Computed values

tin molybdenum oxide (Sn2MoO6) in P42/mnm by HSE06, of the electrons alone, at long wavelengths -> refractive index anisotropy (Δn) 0.139, real part of the refractive index 2.164
Ga4SnSb2Te in I-4, temperature: 300 by Boltzmann equation in r²SCAN+rVV10 -> orientation-averaged phonon thermal conductivity at 300 K from r²SCAN Boltzmann transport calculations 12.98 W/(m·K), worst-direction phonon thermal conductivity kph at 300 K (Boltzmann transport, r2SCAN) 12.53 W/(m·K), κL,max/κL,min at 300 K (r2SCAN, BTE) 1.05, average phonon linewidth-to-frequency ratio at 300 K from the Boltzmann transport equation with r2SCAN 0.79 %, Wigner coherence term as a fraction of the total lattice thermal conductivity at 300 K (r2SCAN, Boltzmann transport) 1.07 %
calcium lanthanum telluride (Ca3LaTe4) in Pm-3m by r²SCAN, for the best-conducting or the mean polarisation -> energy ħω_pl of the lowest plasma resonance (highest-conductivity or mean polarisation) 1.15 eV
chalcopyrite ZnSiAs2, carriers: electrons, per-atom: 0.05 by r2SCAN meta-GGA -> r2SCAN superconducting transition temperature at a doping of 0.05 electrons per atom 1.0 K, anisotropic Tc at a doping of 0.05 electrons per atom (r2SCAN) 1.1 K, r2SCAN λep at 0.05 e⁻/atom doping 0.44, logarithmic average phonon frequency ω_log at a doping of 0.05 electrons per atom in r2SCAN 16.1 meV